Q: What does r2SCAN give for BaPbZrNbO6 (I4/mmm)?
A: The electronic DOS in a window of about ±0.4 eV centered on the Fermi energy is 0.268 states/eV per atom.

Q: What does r2SCAN+rVV10 give for GeSb2Se4 (R3m)?
A: The mean atomic volume is 26.0 Å^3/atom.